Calculated properties

Compound, Symmetry, Case, Theory, Remark, Result
AlInN2, "P3m1, No. 156", +0.5% isotropic strain within the (0001) plane, AM05, -, hole effective mass mh* harmonically averaged over directions 0.395 m_0
Bi2GeO6Zn, "R3, No. 146", -, DFT-PBEsol, doubtful, hole effective mass mh* harmonically averaged over directions 1.647 m_0
germanium(IV) bromide, "P-43m, No. 215", -, r2SCAN+D3(BJ), -, hole effective mass mh* harmonically averaged over directions 2.500 m_0
tetragonal BaTiO3, P4mm, +1.6% uniaxial strain along [001], DFT-PBEsol, doubtful, hole effective mass mh* harmonically averaged over directions 1.282 m_0
GaMgO4Sc, "R3m, No. 160", "biaxially strained by +1.6% in the (0001) plane, cell otherwise fixed", DFT-PBEsol, -, hole effective mass mh* harmonically averaged over directions 1.462 m_0; E(ε) − E(0) 6.569 meV atom⁻¹; average of the two in-plane principal stresses (tension taken as positive) 5.917 GPa
GeO4Ti, "P-42_1m, No. 113", -, DFT-r2SCAN, -, hole effective mass mh* harmonically averaged over directions 1.636 m_0
rutile GeO2, P42/mnm, -, DFT-PBEsol, -, hole effective mass mh* harmonically averaged over directions 1.275 m_0
InNbO8Si2, "I-4m2, No. 119", -, DFT-PBEsol, -, hole effective mass mh* harmonically averaged over directions 2.422 m_0